Computed values

Task: estimate the ωB97M-V//r2SCAN+rVV10 result for the reaction SiH4(g) + NH2* → NH(SiH3)* + H2(g) (exchange with a surface group; the molecule's Si atom gives one of its own H atoms to the leaving group, and takes the surface's) at a surface In atom on InN(0001) surface with spectator H adatoms away from the reaction site (H on 3 of every 4 surface atoms, including a neighbouring In, 1.30 nm² slab cell) (remark: not checked against measurements; the surface rearranged as it relaxed).
Answer: reaction energy (from the separated reactants to the separated products) -0.31 eV

Q: What does rev-vdW-DF2 give for dissociation of adsorbed CH2CHNH2 into CHCHNH2* and H* on Al-terminated Ni2Al3(10-11) (remark: not checked against measurements)?
A: The reaction energy (each species adsorbed separately) is 0.17 eV.

Task: estimate the optB88-vdW//rev-vdW-DF2 result for the reaction TaCpN* → Ta(Cp)* + N* on N-terminated ε-TaN(10-11) (remark: this method puts whole depositions too far uphill).
Answer: reaction energy (each species adsorbed separately) 0.66 eV

Q: What does rev-vdW-DF2 give for the reaction Sc(CH3C(O)CHC(CH2)O)* → Sc* + CH3C(O)CHC(CH2)O* on Sc/Si-terminated ScSi(010) (axes c < a < b) (remark: this method puts whole depositions too far uphill)?
A: The reaction energy (each species adsorbed separately) is 1.56 eV.